Relaxed structures from a DFT study of N on Si's site near the interface of pseudomorphic Si0.75Ge0.25 on Si(001)

They can include metastable forms and reference structures, such as a clean host or a free molecule. Learned potentials proposed many of the starting structures, and made any amorphous part.

A periodic cell (Ge30NSi209, charge +1), relaxed in HSE06:
240
Lattice="12.174 0 0 0 12.174 0 0 0 32.9198" pbc="T T T"
Si 7.916 0.599 0.693
Si 11.564 1.854 0.698
Si 3.038 3.03 0.716
Si 6.681 4.288 0.693
Ge 10.344 5.474 0.723
Si 1.829 6.684 0.714
Si 5.47 7.927 0.711
Ge 9.121 9.136 0.72
Ge 0.63 10.307 0.697
Si 4.271 11.565 0.724
Ge 0.013 0.025 2.099
Si 3.657 1.215 2.092
Ge 7.311 2.444 2.092
Si 10.967 3.629 2.119
Si 2.404 4.848 2.068
Si 6.109 6.111 2.062
Si 9.755 7.312 2.133
Si 1.232 8.477 2.119
Si 4.861 9.738 2.099
Si 8.472 10.98 2.099
Ge 4.249 5.497 3.445
Si 7.915 6.71 3.449
Si 1.861 0.613 3.486
Si 5.469 1.795 3.473
Si 9.163 3.024 3.498
Si 0.601 4.276 3.474
Si 11.585 7.898 3.497
Si 3.041 9.137 3.478
Si 6.674 10.351 3.48
Ge 10.306 11.569 3.516
Si 7.306 8.513 4.812
Si 2.469 10.975 4.841
Si 6.089 0.004 4.857
Si 9.716 1.239 4.925
Ge 1.199 2.438 4.894
Ge 4.867 3.626 4.89
Ge 8.535 4.879 4.873
Si 0.004 6.077 4.876
Si 3.612 7.319 4.853
Si 10.979 9.714 4.856
Si 1.824 6.684 6.241
Ge 5.483 7.879 6.22
Ge 9.148 9.068 6.239
Si 4.262 11.619 6.219
Si 7.882 0.628 6.257
Si 11.522 1.835 6.311
Si 3.027 3.052 6.303
Si 6.707 4.249 6.28
Si 10.384 5.463 6.281
Ge 0.625 10.384 6.255
Si 3.655 1.229 7.639
Si 7.304 2.439 7.642
Si 2.428 4.881 7.645
Si 6.08 6.047 7.646
Si 1.207 8.499 7.6
Ge 4.886 9.784 7.614
Si 0.007 0.05 7.687
Si 10.941 3.661 7.69
Si 9.739 7.235 7.669
Ge 8.533 10.955 7.656
Si 1.848 0.667 9.041
Si 5.479 1.849 8.994
Si 0.618 4.272 9.034
Si 4.261 5.442 9.012
Si 7.9 6.638 9.006
Ge 3.002 9.155 9.009
Si 10.377 11.575 9.05
Si 9.095 3.043 9.051
Ge 11.587 7.9 9.058
Si 6.698 10.32 9.052
Ge 6.125 0.024 10.39
Si 9.74 1.217 10.39
Si 1.283 2.506 10.431
Si 4.873 3.639 10.399
Si 8.444 4.863 10.427
Ge 3.648 7.276 10.417
Ge 7.286 8.447 10.448
Si 10.943 9.755 10.434
Si 2.368 10.992 10.387
Si 0.067 6.052 10.46
Si 7.959 0.631 11.799
Ge 11.608 1.799 11.764
Si 6.614 4.274 11.846
Ge 10.319 5.51 11.759
Si 9.12 9.155 11.801
Si 0.599 10.339 11.779
Ge 4.219 11.582 11.759
Si 3.105 3.114 11.852
Si 1.882 6.654 11.887
Si 5.432 7.817 11.885
Si 7.363 2.468 13.134
Si 9.615 7.313 13.15
Si 1.2 8.512 13.131
Si 3.624 1.237 13.154
Ge 11.041 3.685 13.184
Ge 4.862 9.722 13.187
Si 8.522 10.975 13.164
Si 0.017 12.127 13.174
Si 2.714 4.952 13.364
Si 5.827 5.983 13.368
Si 1.854 0.52 14.518
Ge 5.467 1.939 14.502
Si 9.145 3.103 14.543
N 4.266 5.478 14.537
Ge 11.501 7.916 14.516
Si 3.03 8.992 14.525
Si 10.353 11.554 14.522
Si 0.763 4.269 14.561
Si 7.793 6.69 14.561
Si 6.705 10.404 14.551
Si 4.786 3.945 15.718
Si 3.742 7.032 15.708
Si 6.061 0.05 15.918
Ge 9.719 1.227 15.905
Ge 1.237 2.372 15.92
Si 8.516 4.906 15.909
Ge 0.011 6.055 15.934
Si 7.304 8.56 15.904
Si 10.941 9.764 15.921
Si 2.454 10.861 15.897
Si 3.09 3.127 17.212
Si 6.639 4.339 17.193
Si 1.92 6.64 17.225
Si 5.469 7.848 17.181
Si 4.249 11.555 17.249
Si 7.871 0.611 17.29
Si 11.553 1.82 17.313
Si 10.321 5.466 17.302
Si 9.128 9.137 17.276
Si 0.612 10.341 17.261
Si 3.683 1.254 18.572
Si 7.243 2.471 18.577
Si 6.093 6.106 18.633
Si 9.744 7.312 18.636
Si 1.274 8.504 18.578
Si 4.845 9.698 18.57
Si 8.508 10.957 18.636
Si 0.004 12.162 18.638
Si 10.941 3.649 18.654
Si 2.439 4.861 18.652
Si 1.843 0.644 19.953
Si 5.472 1.83 19.982
Si 9.085 3.054 19.967
Si 0.601 4.263 20.001
Si 4.269 5.483 19.996
Si 7.919 6.704 19.998
Si 11.604 7.9 19.956
Si 3.051 9.133 19.979
Si 6.676 10.312 19.959
Si 10.344 11.56 19.989
Si 9.715 1.221 21.331
Si 1.216 2.437 21.35
Si 10.976 9.728 21.329
Si 2.448 10.98 21.321
Si 6.078 12.156 21.322
Si 4.868 3.652 21.354
Si 8.514 4.87 21.353
Si 0.004 6.093 21.354
Si 3.655 7.31 21.352
Si 7.302 8.521 21.355
Si 7.903 0.593 22.696
Si 11.55 1.83 22.696
Si 3.039 3.048 22.713
Si 6.693 4.258 22.717
Si 10.347 5.479 22.708
Si 1.829 6.702 22.714
Si 5.479 7.913 22.718
Si 9.144 9.125 22.7
Si 0.618 10.362 22.69
Si 4.262 11.569 22.703
Si 12.167 0.005 24.06
Si 3.651 1.219 24.07
Si 7.301 2.423 24.066
Si 10.956 3.653 24.07
Si 2.434 4.874 24.077
Si 6.085 6.085 24.079
Si 9.739 7.303 24.072
Si 1.221 8.536 24.066
Si 4.87 9.744 24.071
Si 8.528 10.951 24.065
Si 1.82 0.613 25.428
Si 5.477 1.823 25.434
Si 9.128 3.037 25.43
Si 0.607 4.263 25.436
Si 4.26 5.478 25.439
Si 7.915 6.693 25.437
Si 11.567 7.919 25.43
Si 3.044 9.137 25.434
Si 6.7 10.346 25.431
Si 10.349 11.567 25.433
Si 9.741 1.218 26.8
Si 1.218 2.438 26.798
Si 4.87 3.65 26.798
Si 8.519 4.862 26.796
Si -0.001 6.092 26.797
Si 3.651 7.308 26.796
Si 7.306 8.521 26.797
Si 10.957 9.741 26.797
Si 2.433 10.963 26.795
Si 6.087 12.171 26.796
Si 7.911 0.608 28.161
Si 11.568 1.829 28.164
Si 3.046 3.044 28.162
Si 6.693 4.257 28.163
Si 10.345 5.474 28.158
Si 1.827 6.699 28.16
Si 5.479 7.911 28.156
Si 9.13 9.133 28.162
Si 0.61 10.35 28.159
Si 4.259 11.567 28.161
Si 0.006 0.002 29.523
Si 3.654 1.22 29.529
Si 7.3 2.431 29.529
Si 10.958 3.654 29.532
Si 2.437 4.873 29.523
Si 6.079 6.084 29.522
Si 9.733 7.3 29.519
Si 1.221 8.525 29.524
Si 4.872 9.736 29.517
Si 8.521 10.96 29.527
Si 1.83 0.608 30.892
Si 5.475 1.827 30.901
Si 9.126 3.04 30.89
Si 0.617 4.264 30.889
Si 4.256 5.48 30.897
Si 7.902 6.697 30.881
Si 11.563 7.907 30.875
Si 3.054 9.125 30.887
Si 6.691 10.351 30.886
Si 10.352 11.574 30.884
Si 8.496 4.868 32.239
Si 0.02 6.096 32.247
Si 7.275 8.516 32.243
Si 10.953 9.735 32.221
Si 2.477 10.959 32.243
Si 9.744 1.218 32.261
Si 1.22 2.437 32.256
Si 4.857 3.654 32.266
Si 3.65 7.304 32.269
Si 6.086 12.171 32.262

A periodic cell (Ge30NSi209, charge +1), relaxed in HSE06:
240
Lattice="12.174 0 0 0 12.174 0 0 0 32.9198" pbc="T T T"
Si 7.912 0.597 0.688
Si 11.56 1.853 0.695
Si 3.034 3.03 0.714
Si 6.676 4.286 0.689
Ge 10.339 5.47 0.718
Si 1.826 6.683 0.711
Si 5.465 7.927 0.706
Ge 9.117 9.134 0.714
Ge 0.626 10.306 0.693
Si 4.265 11.566 0.718
Ge 0.004 0.022 2.094
Si 3.649 1.214 2.088
Ge 7.301 2.44 2.086
Si 10.957 3.625 2.115
Si 2.394 4.846 2.065
Si 6.098 6.108 2.054
Si 9.743 7.306 2.124
Si 1.223 8.475 2.114
Si 4.849 9.738 2.09
Si 8.462 10.976 2.092
Ge 4.239 5.495 3.44
Si 7.9 6.707 3.439
Si 1.852 0.611 3.48
Si 5.46 1.791 3.47
Si 9.15 3.017 3.49
Si 0.589 4.273 3.469
Si 11.571 7.889 3.484
Si 3.031 9.136 3.471
Si 6.659 10.352 3.468
Ge 10.295 11.563 3.507
Si 3.596 7.316 4.845
Si 7.279 8.51 4.793
Si 10.96 9.7 4.841
Si 2.459 10.973 4.834
Si 9.695 1.229 4.915
Ge 1.184 2.433 4.888
Ge 4.854 3.622 4.883
Ge 8.513 4.873 4.859
Si 12.16 6.072 4.869
Si 6.077 12.172 4.853
Si 1.807 6.68 6.231
Ge 5.464 7.876 6.213
Ge 9.115 9.069 6.214
Ge 0.61 10.363 6.231
Si 4.252 11.613 6.217
Si 7.867 0.62 6.258
Si 11.5 1.825 6.295
Si 3.014 3.044 6.295
Si 6.691 4.245 6.275
Si 10.358 5.461 6.265
Si 3.645 1.225 7.634
Si 7.285 2.435 7.639
Si 2.409 4.874 7.629
Si 6.06 6.044 7.637
Si 9.687 7.235 7.637
Si 1.198 8.493 7.595
Ge 4.871 9.777 7.615
Si 12.148 0.02 7.653
Si 10.902 3.651 7.666
Ge 8.508 10.94 7.655
Si 1.82 0.611 8.988
Si 5.466 1.849 9.001
Si 0.583 4.26 8.992
Si 4.239 5.436 8.999
Si 7.869 6.638 9.007
Ge 11.528 7.925 9
Ge 2.995 9.142 9.018
Si 10.358 11.563 9.041
Si 9.069 3.046 9.057
Si 6.679 10.306 9.063
Si 1.198 2.438 10.338
Ge 6.11 0.018 10.392
Si 9.705 1.203 10.376
Si 4.859 3.65 10.399
Si 8.384 4.86 10.436
Si 12.133 6.056 10.362
Ge 3.657 7.258 10.425
Si 10.93 9.752 10.434
Si 2.362 10.985 10.393
Ge 7.256 8.433 10.471
Si 3.035 2.992 11.727
Ge 10.274 5.518 11.746
Si 7.941 0.625 11.805
Ge 11.575 1.766 11.75
Si 1.757 6.71 11.756
Si 9.11 9.155 11.803
Si 0.597 10.325 11.784
Ge 4.214 11.583 11.774
Si 6.571 4.299 11.9
Si 5.426 7.785 11.944
Si 2.126 4.754 12.928
Si 7.33 2.462 13.134
Ge 10.938 3.65 13.14
Si 3.615 1.239 13.173
Si 9.651 7.333 13.161
Si 1.223 8.511 13.153
Ge 4.874 9.727 13.197
Si 8.522 10.977 13.172
Si 0.013 12.116 13.177
Si 5.866 6.002 13.504
Si 1.854 0.5 14.525
Ge 5.447 1.994 14.532
Ge 11.528 7.929 14.523
Si 10.355 11.555 14.53
Si 9.094 3.094 14.562
Si 0.622 4.214 14.58
Si 7.862 6.72 14.574
Si 3.079 8.949 14.55
Si 6.715 10.416 14.569
N 4.609 5.598 14.808
Si 4.885 4.043 15.772
Si 3.884 7.018 15.758
Si 6.07 0.08 15.919
Ge 9.738 1.233 15.915
Ge 1.276 2.362 15.929
Si 8.549 4.924 15.933
Ge 0.049 6.079 15.943
Si 7.337 8.579 15.928
Si 10.966 9.775 15.934
Si 2.483 10.84 15.898
Si 3.142 3.169 17.2
Si 1.995 6.64 17.212
Si 5.514 7.905 17.245
Si 7.889 0.62 17.302
Si 11.582 1.826 17.322
Si 6.707 4.325 17.26
Si 10.364 5.473 17.316
Si 9.159 9.151 17.293
Si 0.642 10.343 17.269
Si 4.271 11.568 17.256
Si 3.705 1.28 18.563
Si 7.297 2.47 18.621
Si 9.774 7.319 18.648
Si 1.31 8.495 18.572
Si 4.886 9.738 18.609
Si 8.535 10.97 18.649
Si 0.034 12.166 18.645
Si 10.976 3.654 18.669
Si 2.465 4.87 18.664
Si 6.134 6.123 18.656
Si 1.873 0.658 19.956
Si 5.495 1.839 19.99
Si 9.131 3.055 19.998
Si 0.632 4.27 20.015
Si 4.3 5.494 20.004
Si 7.954 6.714 20.02
Si 11.638 7.905 19.96
Si 3.076 9.142 19.986
Si 6.71 10.339 19.99
Si 10.372 11.571 20
Si 6.102 0.002 21.343
Si 11.002 9.733 21.333
Si 2.468 10.989 21.325
Si 9.752 1.224 21.354
Si 1.242 2.442 21.36
Si 4.891 3.661 21.362
Si 8.544 4.877 21.37
Si 0.028 6.099 21.363
Si 3.678 7.319 21.359
Si 7.329 8.534 21.371
Si 7.928 0.608 22.712
Si 11.581 1.835 22.713
Si 3.063 3.055 22.722
Si 6.716 4.264 22.725
Si 10.373 5.487 22.722
Si 1.852 6.71 22.721
Si 5.501 7.921 22.725
Si 9.17 9.135 22.71
Si 0.64 10.371 22.696
Si 4.281 11.575 22.711
Si 0.014 0.008 24.073
Si 3.668 1.224 24.077
Si 7.321 2.433 24.079
Si 10.977 3.659 24.081
Si 2.452 4.88 24.082
Si 6.103 6.091 24.084
Si 9.758 7.311 24.081
Si 1.238 8.543 24.07
Si 4.886 9.749 24.078
Si 8.547 10.959 24.073
Si 1.839 0.618 25.437
Si 5.493 1.828 25.44
Si 9.146 3.045 25.439
Si 0.625 4.27 25.443
Si 4.276 5.483 25.444
Si 7.93 6.7 25.442
Si 11.585 7.926 25.436
Si 3.059 9.142 25.439
Si 6.715 10.351 25.435
Si 10.365 11.573 25.441
Si 6.099 0.001 26.8
Si 9.752 1.223 26.806
Si 1.23 2.442 26.804
Si 4.881 3.653 26.801
Si 8.531 4.869 26.802
Si 0.011 6.097 26.802
Si 3.661 7.311 26.799
Si 7.316 8.525 26.801
Si 10.968 9.746 26.803
Si 2.445 10.966 26.8
Si 7.92 0.612 28.163
Si 11.577 1.834 28.168
Si 3.055 3.048 28.165
Si 6.702 4.26 28.165
Si 10.355 5.479 28.161
Si 1.837 6.703 28.163
Si 5.487 7.914 28.158
Si 9.139 9.136 28.164
Si 0.62 10.354 28.163
Si 4.269 11.57 28.164
Si 0.01 0.004 29.525
Si 3.658 1.222 29.53
Si 7.304 2.433 29.529
Si 10.962 3.657 29.533
Si 2.441 4.875 29.524
Si 6.083 6.085 29.523
Si 9.737 7.303 29.52
Si 1.225 8.527 29.526
Si 4.876 9.737 29.518
Si 8.525 10.962 29.528
Si 1.832 0.611 30.892
Si 5.478 1.828 30.9
Si 9.128 3.041 30.889
Si 0.62 4.266 30.89
Si 4.259 5.481 30.896
Si 7.905 6.697 30.879
Si 11.566 7.908 30.875
Si 3.056 9.127 30.887
Si 6.693 10.352 30.885
Si 10.355 11.575 30.883
Si 8.492 4.866 32.236
Si 0.017 6.096 32.246
Si 7.272 8.515 32.239
Si 10.951 9.735 32.218
Si 2.473 10.96 32.24
Si 9.741 1.218 32.259
Si 1.218 2.437 32.255
Si 4.853 3.653 32.263
Si 3.647 7.304 32.266
Si 6.084 12.171 32.259

A periodic cell (Ge30NSi209, net moment 1 μB), relaxed in HSE06:
240
Lattice="12.174 0 0 0 12.174 0 0 0 32.9198" pbc="T T T"
Si 7.918 0.593 0.692
Si 11.566 1.847 0.698
Si 3.039 3.023 0.716
Si 6.682 4.282 0.694
Ge 10.345 5.466 0.722
Si 1.831 6.676 0.712
Si 5.472 7.92 0.71
Ge 9.124 9.129 0.719
Ge 0.633 10.299 0.695
Si 4.274 11.557 0.722
Ge 0.017 0.016 2.096
Si 3.663 1.205 2.089
Ge 7.314 2.436 2.092
Si 10.969 3.62 2.118
Si 2.407 4.84 2.068
Si 6.111 6.102 2.062
Si 9.756 7.301 2.129
Si 1.234 8.467 2.116
Si 4.864 9.728 2.097
Si 8.475 10.971 2.097
Ge 4.254 5.481 3.446
Si 7.919 6.696 3.449
Si 1.87 0.595 3.479
Si 5.475 1.78 3.473
Si 9.168 3.009 3.497
Si 0.605 4.261 3.471
Si 11.587 7.879 3.49
Si 3.046 9.118 3.474
Si 6.681 10.333 3.477
Ge 10.312 11.553 3.511
Si 7.313 8.496 4.813
Si 10.981 9.692 4.847
Si 2.474 10.953 4.834
Si 9.724 1.221 4.921
Ge 1.211 2.418 4.885
Ge 4.873 3.608 4.89
Ge 8.541 4.864 4.872
Si 0.009 6.06 4.873
Si 3.618 7.301 4.852
Si 6.097 12.157 4.852
Si 1.831 6.659 6.238
Ge 5.491 7.856 6.22
Ge 9.158 9.046 6.24
Ge 0.63 10.349 6.24
Si 4.271 11.589 6.209
Si 7.894 0.598 6.251
Si 11.539 1.808 6.298
Si 3.034 3.028 6.301
Si 6.716 4.226 6.278
Si 10.392 5.444 6.279
Si 3.662 1.195 7.625
Si 7.318 2.409 7.63
Si 2.438 4.856 7.643
Si 6.091 6.024 7.645
Si 1.214 8.471 7.597
Ge 4.892 9.76 7.614
Si 0.01 0.008 7.666
Si 10.968 3.635 7.672
Si 9.752 7.215 7.673
Ge 8.537 10.928 7.662
Si 1.848 0.613 9.012
Si 5.491 1.807 8.974
Si 9.129 3.004 9.02
Si 0.63 4.25 9.035
Si 4.274 5.41 9.008
Si 7.911 6.614 9.006
Ge 3.01 9.121 9.006
Si 10.391 11.542 9.048
Ge 11.604 7.867 9.067
Si 6.703 10.283 9.059
Si 9.755 1.189 10.383
Si 1.282 2.443 10.385
Si 4.893 3.592 10.373
Si 8.496 4.817 10.384
Ge 3.657 7.246 10.414
Si 10.952 9.725 10.44
Si 2.373 10.956 10.383
Ge 6.127 12.164 10.391
Si 0.101 6.031 10.484
Ge 7.275 8.409 10.468
Si 7.975 0.594 11.788
Ge 11.617 1.784 11.761
Si 3.094 3.031 11.777
Si 6.685 4.215 11.769
Ge 10.334 5.491 11.759
Si 9.123 9.123 11.802
Si 0.61 10.308 11.788
Ge 4.226 11.525 11.764
Si 1.928 6.603 11.919
Si 5.431 7.736 11.911
Si 3.644 1.201 13.137
Si 7.384 2.43 13.115
Ge 11.081 3.683 13.194
Si 9.596 7.284 13.162
Si 1.217 8.485 13.151
Ge 4.856 9.663 13.204
Si 8.528 10.945 13.162
Si 0.025 12.114 13.174
Si 2.826 4.831 13.298
Si 5.825 5.814 13.296
N 4.424 5.026 14.18
Si 1.841 0.587 14.517
Ge 5.504 1.85 14.499
Si 9.16 3.096 14.529
Si 0.828 4.307 14.538
Si 7.743 6.638 14.537
Ge 11.49 7.92 14.516
Si 6.712 10.357 14.55
Si 10.353 11.552 14.52
Si 2.98 9.121 14.577
Si 4.81 3.888 15.569
Ge 9.72 1.229 15.902
Ge 1.226 2.425 15.92
Si 8.52 4.898 15.901
Ge 0.036 6.08 15.932
Si 7.284 8.521 15.902
Si 10.932 9.771 15.926
Si 2.419 10.968 15.915
Si 6.077 12.171 15.913
Si 3.602 7.43 16.039
Si 6.6 4.354 17.134
Si 3.116 3.184 17.156
Si 7.865 0.623 17.287
Si 11.547 1.849 17.31
Si 10.328 5.484 17.285
Si 5.474 7.981 17.301
Si 9.107 9.143 17.269
Si 0.589 10.381 17.276
Si 4.245 11.598 17.263
Si 1.824 6.753 17.354
Si 12.164 0.026 18.647
Si 3.68 1.319 18.555
Si 7.224 2.507 18.552
Si 2.44 4.897 18.636
Si 6.072 6.124 18.612
Si 9.734 7.327 18.634
Si 8.501 10.975 18.638
Si 10.933 3.675 18.651
Si 1.195 8.583 18.673
Si 4.857 9.8 18.658
Si 1.845 0.68 19.945
Si 5.467 1.869 19.979
Si 9.068 3.082 19.954
Si 0.603 4.287 19.99
Si 4.259 5.512 19.995
Si 7.899 6.718 19.984
Si 11.543 7.949 20.013
Si 3.036 9.176 20.011
Si 6.687 10.385 20.016
Si 10.33 11.589 19.996
Si 9.699 1.255 21.329
Si 1.208 2.465 21.349
Si 8.503 4.895 21.349
Si 2.437 11.024 21.338
Si 6.079 0.047 21.355
Si 4.861 3.684 21.355
Si 12.169 6.114 21.354
Si 3.645 7.337 21.358
Si 7.292 8.544 21.356
Si 10.935 9.773 21.369
Si 7.902 0.639 22.72
Si 11.541 1.854 22.692
Si 3.033 3.073 22.714
Si 6.686 4.285 22.72
Si 10.338 5.497 22.708
Si 1.819 6.724 22.717
Si 5.47 7.937 22.721
Si 9.114 9.153 22.725
Si 0.606 10.393 22.701
Si 4.256 11.605 22.716
Si 12.154 0.033 24.068
Si 3.642 1.249 24.081
Si 7.296 2.46 24.084
Si 10.947 3.673 24.072
Si 2.426 4.896 24.079
Si 6.079 6.109 24.082
Si 9.732 7.322 24.076
Si 1.212 8.559 24.067
Si 4.862 9.769 24.074
Si 8.507 10.982 24.082
Si 1.811 0.634 25.434
Si 5.47 1.846 25.443
Si 9.126 3.06 25.442
Si 0.601 4.28 25.437
Si 4.254 5.496 25.441
Si 7.91 6.71 25.442
Si 11.561 7.936 25.432
Si 3.037 9.155 25.435
Si 6.684 10.368 25.443
Si 10.339 11.585 25.439
Si 6.076 0.017 26.805
Si 9.733 1.234 26.807
Si 1.21 2.455 26.804
Si 4.863 3.669 26.804
Si 8.515 4.882 26.805
Si 12.168 6.107 26.799
Si 3.645 7.324 26.797
Si 7.3 8.537 26.8
Si 10.95 9.756 26.8
Si 2.425 10.979 26.796
Si 7.905 0.619 28.166
Si 11.563 1.84 28.169
Si 3.041 3.056 28.166
Si 6.69 4.268 28.168
Si 10.344 5.487 28.163
Si 1.824 6.709 28.161
Si 5.475 7.921 28.158
Si 9.127 9.143 28.164
Si 0.606 10.359 28.161
Si 4.25 11.579 28.166
Si 0.003 0.009 29.526
Si 3.648 1.23 29.533
Si 7.295 2.439 29.532
Si 10.954 3.663 29.535
Si 2.433 4.882 29.525
Si 6.075 6.093 29.525
Si 9.731 7.31 29.522
Si 1.218 8.533 29.525
Si 4.868 9.744 29.518
Si 8.518 10.968 29.529
Si 1.827 0.61 30.895
Si 5.473 1.829 30.903
Si 9.124 3.042 30.892
Si 0.616 4.266 30.891
Si 4.255 5.482 30.898
Si 7.902 6.699 30.882
Si 11.563 7.909 30.876
Si 3.053 9.126 30.887
Si 6.689 10.352 30.886
Si 10.351 11.575 30.884
Si 8.494 4.867 32.239
Si 0.018 6.096 32.247
Si 7.274 8.516 32.242
Si 10.954 9.735 32.221
Si 2.477 10.959 32.243
Si 9.743 1.218 32.261
Si 1.22 2.437 32.257
Si 4.856 3.654 32.267
Si 3.649 7.304 32.269
Si 6.087 12.171 32.261
